Computed values

According to r2SCAN+rVV10, cubic Cu3NbSe4 (110) with an orthorhombic ZrGeTe4 (010) overlayer has a work of separation of 0.37 J/m², a shortest distance across of 2.61 Å and an interface dipole of -0.18 eV.